DFT results

EtNH2 adsorbed on Ru(0001), with a full layer of H in fcc hollows, coverage 0.99 per nm², intact
functional: rev-vdW-DF2
shortest bond from adsorbate N to surface Ru: 2.41 Å